First-principles data

| Compound | Symmetry | Case | Method | Remark | Result |
|---|---|---|---|---|---|
| aqueous [Hg(C2H5NO2)(OH)]⁺ | - | distorted T-shaped, singlet, ligand bound by 1 amine N and 1 carboxyl O, protonated at carboxyl O; ligand, in any protonation state: glycinate | ωB97M-V/SMD//B3LYP-D4 with no outer waters | - | q_IAO(Hg) 1.33 e; intrinsic atomic orbital charge on the glycinate ligand 0.30 e; IAO charge on the hydroxide ligand -0.63 e; partial charge on the most positive H atom from intrinsic atomic orbital analysis 0.440 e |
| monolayer Ga2S3 in the α-In2Se3 structure | - | biaxially strained by -4%, initialized in a polar state and then relaxed, six-coordinate metal layer above the four-coordinate one | r2SCAN | not checked against measurements | VBM relative to the vacuum level above -6.837 eV; conduction band minimum relative to the top vacuum level -4.830 eV |
| BN | F-43m | interstitial Al, charge +3, no free-carrier scattering, 1e20 defects/cm³ | HSE06 (partly with r²SCAN force constants) + T-matrix and Boltzmann transport | the same calculation in r2SCAN missed its lab check on dopants that give free carriers; the defect's scattering is probably a little low | mean defect-induced phonon scattering rate at 3 THz 0.53 ns⁻¹; mean defect-induced phonon scattering rate at 4 THz 1.8 ns⁻¹; mean defect-induced phonon scattering rate at 6 THz 11 ns⁻¹; mean defect-induced phonon scattering rate at 8 THz 62 ns⁻¹; mean defect-induced phonon scattering rate at 12 THz 320 ns⁻¹; mean defect-induced phonon scattering rate at 16 THz 320 ns⁻¹ |
| gaseous AlCl3(SMe2) | - | name: trichloro(dimethyl sulfide)aluminium | PBE0-D3(BJ)//ωB97X-D3(BJ) | not checked against measurements | vertical ionization energy 10.24 eV; adiabatic IE to a weakly bound cationic complex of fragments 9.35 eV; adiabatic electron affinity (anion is a weakly bound complex of fragments) 1.07 eV; VDE of the anion (dissociated into weakly bound fragments) 4.77 eV |
| atomic N adsorbed on H-covered Ru(0001) (1 ML H in fcc sites) | - | coverage 0.99 per nm², reacted: NH (with H from the surface, on Ru) | r²SCAN+rVV10 | not checked against measurements; other products may be lower | energy change on reactive adsorption of the gas-phase molecule (negative if exothermic) -5.39 eV |
| tetragonal rutile SnO2 | - | Mn_i defect | r2SCAN | - | distance between Mn and its nearest neighbor O in the +4 charge state 1.84 Å; distance between Mn and its nearest neighbor O in the +3 charge state 1.84 Å; distance between Mn and its nearest neighbor O in the +2 charge state 1.95 Å |
| wurtzite-type Al0.75Sc0.25N with lanthanum substituted on 16.7% of the cation sites | - | (0001) layer biaxially strained by +2%, one quasi-random Al28Sc12La8N48 structure, one polar domain | PBEsol | not checked against measurements | elastic stiffness constant C11 201 GPa; elastic stiffness constant C12 117 GPa; elastic stiffness constant C13 111 GPa; elastic stiffness constant C33 161 GPa; elastic stiffness constant C44 72 GPa |
| breaking of the Si-O bond in a cluster model of SiO2, Si(OH)F2-OSiH3, on reaction with NH2O⁻ in the aqueous phase | - | 3 additional explicit waters, etchant concentration 1 mol/L, associative mechanism, alternative to the lowest-energy path located | ωB97M-V/SMD//B3LYP-D4 | this method missed its lab check | activation free energy at 25 °C (largest rise from the reactants or any earlier minimum) 97.0 kJ mol⁻¹ |
| an O vacancy with added H near the interface of amorphous HfO2 on amorphous InGaZn4O7 | - | 0.6 Å into the amorphous InGaZn4O7 from interface 1 | HSE06 | one site in one model; the passivant doesn't stay bonded at the defect; its depth differs with its charge | total spin magnetic moment (q = +2) 1 μB; nearest-neighbor distance of the H atom, to O, charge state +2 0.981 Å; q_IAO(H), charge state +2 0.36 e; highest Hirshfeld atomic spin density, on Ga, q = +2 0.38 μB |
| (101)-oriented α-cristobalite SiO2 with a single-silanol surface concentration of 4.9 × 10¹⁴ cm⁻² | - | Hf atom (in C8H21HfN2O; bonded to O and 2 N, and to 2 O of the surface) of the adsorbed product of the step O-Hf(NEt2)3* + H2O → O-Hf(NEt2)2(OH)* + HNEt2 (earlier: Hf(NEt2)4 binds at O-H and loses NEt2 as HNEt2), at a coverage of 0.61/nm² | r²SCAN on r²SCAN+rVV10 geometries | the product may have lower forms | ground-state QTAIM charge of Hf 2.48 e; atoms-in-molecules (AIM) charge on Hf with the core vacancy present and its charge counted 2.53 e; ΔN_Bader of the adsorbate (core-hole state minus ground state, overestimates charge transfer) 0.21 |
| amorphous Ga-Zn oxide (Ga:Zn = 2:1) | - | Ga atom (bonded to 5 O; 3.87 Å from the defect) at an O vacancy holding one H (charge -1; as H on metal; the missing O was bonded to 2 Ga and 2 Zn; nearest metals Ga at 1.1 Å, Ga at 1.7 Å, Zn at 2.5 Å, Ga at 3.2 Å and Zn at 3.4 Å) | r2SCAN | such values missed their lab check; a learned potential made the glass; metals trap two of the electrons, and in HSE06 such forms are almost never as stable as charge +1; includes a lasting rearrangement of the glass; the sign means little, as η is near 1 | ⁷¹Ga quadrupolar coupling constant C_Q 4.7 MHz; asymmetry parameter η of the electric field gradient tensor 0.98 |
| (001)-oriented CuCl2 surface | - | reaction Cu(C2H5)2* → Cu vacancy + Cu(C2H5)2(g) at a top Cu atom (originally bonded to 4 Cl), simulation cell with a 1.67 nm² cross-section parallel to the surface | rev-vdW-DF2//r²SCAN+rVV10 | not checked against measurements; a lower magnetic state may exist; a state may be metastable; an electron also moves, which the equation doesn't show; its electronic state is in doubt | energy to desorb the etch product 3.33 eV |
| Sb-doped ZnO (P63mc, 2.08% of Zn sites substituted, 8.8×10²⁰ cm⁻³) | - | periodically repeated neutral impurity with 3m point symmetry, at the pure host's r2SCAN lattice constants, SOC not included | TASK on r²SCAN geometries | not checked against measurements; another form is close in energy, and other methods may prefer it | εF − εc for the undoped host with a jellium background at matched electron concentration 0.987 eV |
| transition state of the gas-phase reaction Hf(CH3O)3Cp + Si(NH2)4 → Hf(CH3O)2(NH2)Cp + Si(NH2)3(OCH3) | - | singlet path, step 2 of 2; second reactant: a molecular model of an amino group; surface modeled: silicon nitride | ωB97X-D3(BJ) | another of the model's groups binds in the highest saddle, which may lie too low | Si–O distance (bond formed in the reaction) 1.67 Å; MBO of the Si–O bond that forms in the reaction 0.96 |
| Si(OSiH3)3–CH3 + HF2⁻(aq) (Si–C cleavage, low-k SiCOH cluster model) | - | associative pathway, 3 additional explicit waters, etchant concentration 1 mol/L | ωB97M-V/C-PCM//B3LYP-D4 | this method missed its lab check | activation free energy at 25 °C (largest rise from the reactants or any earlier minimum) 171.1 kJ mol⁻¹; log10 of the per-bond transition state theory rate in s⁻¹ at 25 °C in 1 M etchant -17.2 |
| H-terminated Si(001)-(2×1) except at the reaction site | - | reaction Ga(CH3)3(g) → Ga(CH3)2* + CH3* (dissociative adsorption) at the two atoms of one dimer (bare Ge and bare Ge), cell cross-section 2.36 nm² parallel to the surface | r²SCAN+rVV10 | this method missed its lab check on barriers; no saddle was found; the barrier from the intact adsorbed state is unknown | barrier height with respect to the start of the path 0.00 eV |
| reaction CH3CH2C(O)CHCHCCH* + O* → CH3CHC(O)CHCHCCH* + OH* on the Mo(110) surface | - | - | RPBE//rev-vdW-DF2 | not checked against measurements | ΔEr (each adsorbed species calculated separately) 1.01 eV |
| amorphous 10:1:1 indium-gallium-zinc oxide | - | In atom (bonded to 6 O at 2.12 to 2.36 Å), quenched structure 4, no defects | HSE06 on r²SCAN geometries | such values missed their lab check, which had only other elements; a learned potential made the glass; the sign means little, as η is near 1 | ¹¹⁵In quadrupolar coupling constant C_Q -169 MHz |
| Si nitride Si-N bond cleavage by HF + H3O⁺ (Si(NH2)2(OH)-NHSiH3 cluster, water as solvent) | - | 3 additional explicit water molecules, 1 M preassociated etchant, alternative associative pathway, not the lowest path found | PBE0-D3(BJ)/SMD//B3LYP-D4 | this method missed its lab check; ωB97M-V's Si-N barriers are far below those from measured etch rates | activation free energy at 25 °C (largest rise from the reactants or any earlier minimum) 43.2 kJ mol⁻¹ |
| gas-phase DEA channel SiH2(CH=CH2) + e⁻ → C2H3⁻ + SiH2 | - | - | r²SCAN-D4//ωB97X-D3(BJ) | not checked against measurements | reaction threshold energy from thermochemistry at 0 K 2.91 eV |
| trigonal YOF | - | C_F defect, μi = μi(pure element) for every species | rev-vdW-DF2 with HSE06 band edges | not checked against measurements | formation energy (EF = Eg/2) 10.38 eV; equilibrium charge state for a mid-gap Fermi level 1 e |
| gaseous MoF⁻ | - | quintet, anion of: molybdenum monofluoride | ωB97X-D3(BJ) | a ground state's spin is unsure | zero-point energy correction 0.033 eV; harm. freq. 539 1/cm |
| gallium zinc oxide (amorphous, 1 Ga per 5 Zn) | - | O atom (bonded to 2 Ga and 1 Zn; 3.46 Å from the defect) at interstitial H (charge +1; as a hydroxyl; nearest metals Zn at 2.4 Å, Zn at 2.6 Å, Zn at 2.6 Å, Zn at 3.0 Å and Ga at 3.0 Å) | HSE06 on r²SCAN geometries | such values missed their lab check; a learned potential made the glass | C_Q(¹⁷O) 5.39 MHz |
| polar o-phase (Pca21) ZrO2 (011) film with 8 layers of metal ions and vacuum on both sides | - | polar axis ∥ c, 1×2 cell (76 Å²), F⁻ added on the (+) face and O→F substitution on the (−) face, 3 each per cell | r²SCAN+rVV10 | not checked against measurements; it may have no barrier to the lower form; only metastable | ECN of cation layer 7 from the P+ surface 6.5; ECN of cation layer 8 from the P+ surface 5.3 |
| bare β-Si3N4(0001) | - | reaction Hf(NMe2)3* → Hf(NMe2)2* + NMe2* (further dissociation; following Hf(NMe2)4 → Hf(NMe2)3* + NMe2*; the grafted Hf is bonded to one N of the surface), 1.50 nm² cell | r²SCAN+rVV10 | other bonds change too | ΔE_ZPE for the forward barrier, measured from the beginning of the path -0.02 eV |
| wurtzite InN | P63mc | Zn on In's site, charge -1 | HSE06 | - | direction-independent on-site spring constant k of zinc 7.9 eV/Å² |
| free-standing pentagonal PdSe2 ML with Cu on one Pd site | - | - | HSE06 | a hybrid suits the metal reservoir poorly; not checked against measurements | formation energy when neutral (from fcc Cu and fcc Pd) 1.19 eV |
| Hf(OMe)4 adsorbed on hydroxylated anatase TiO2(001), with 4.7 terminal OH per nm² | - | molecularly adsorbed at 0.78 per nm² | ωB97M-V//r²SCAN+rVV10 | not checked against measurements; the real surface's reconstruction is left out; counts from the monomer, though the vapour can be largely dimers | electronic adsorption energy ΔE_ads, exothermic negative -2.85 eV |
| water-solvated [Cu(C2H3N3)(OH)] complex | - | linear, singlet, ligand bound by 1 ring N, protonated at ring N; ligand, in any protonation state: 1,2,4-triazole | B3LYP-D4/C-PCM with no outer waters | - | max. harmonic vib. freq. 3800 1/cm |
| Ir_3/(2×1)-O/W(110) (θ_O = 0.5 ML, O at 3-fold hollow sites) | - | energetically lowest form found, including reactive binding to the surface | r²SCAN+rVV10 | may include a change of the surface itself; it reacts with the surface, and a lower structure may well be missing | min. d(Ir–Ir), intracluster 2.68 Å; min. distance to a surface tungsten atom 2.41 Å; Bader net charge on the supported cluster (positive = electron-deficient) -2.06 e; Hirshfeld net spin population N↑ − N↓ of the cluster 0.0 μB; binding energy of the cluster to the surface, relative to the free cluster in the same frozen geometry (positive if bound) 15.20 eV |
| amorphous MoO3, OH coverage 4.1 nm⁻² (native MoOx model) | - | reaction C6H6N* + H* → aniline at a full inhibitor layer of aniline (bound by aniline + OH* → C6H6N* + H2O; 2.7 per nm²), cell footprint 1.46 nm² | transition-state theory on rev-vdW-DF2//r²SCAN+rVV10 | r2SCAN+rVV10 missed its lab check on layers' densities and losses; from a constrained structure, not a true saddle; one patch of a glass that a learned potential made; with estimated vibrations | Arrhenius activation energy Ea,f of the forward step, T = 250 °C 0.59 eV; log10 of the forward rate constant in s⁻¹ at 250 °C 7.8 |
| isolated neutral Mg–Xe atom pair | - | different orbitals for different spins, lowest state found | scalar-relativistic r²SCAN | - | ⟨S^2⟩ at 0.2 Å separation 0.00; ⟨S^2⟩ at 0.25 Å separation 0.00; ⟨S^2⟩ at 0.3 Å separation 0.00; ⟨S^2⟩ at 0.35 Å separation 0.00; ⟨S^2⟩ at 0.4 Å separation 2.01; ⟨S^2⟩ at 0.45 Å separation 6.01 |